r2SCAN+D4 run on RbKGaF5 (Pmmm, no. 47) finished: ΔHf = -3.1 eV/atom
RPA@r2SCAN run on Ba2H3Cl (P-3m1) finished: ΔHf = -1.2 eV/atom
TM run on TlVOBr3Cl (P1, no. 1) (remark: doubtful: it includes the strain energy of another functional's geometry) finished: ΔHf = -1.3 eV/atom
SCAN run on InTaF6 (Fm-3m, no. 225) (remark: doubtful: it includes the strain energy of another functional's geometry) finished: ΔHf = -3.0 eV/atom
DFT-LDA run on B5P3AsSb (R3m) (remark: doubtful: it includes the strain energy of another functional's geometry) finished: ΔHf = -0.1 eV/atom
r2SCAN+rVV10 run on Fe2AsPTe2 (P-1, no. 2) finished: ΔHf = -0.2 eV/atom
r2SCAN+D4 run on GaAl2BP4 (Amm2) (remark: doubtful: it includes the strain energy of another functional's geometry) finished: ΔHf = -0.4 eV/atom
GGA-PBEsol run on TaWN (P31m, no. 157) finished: ΔHf = -0.6 eV/atom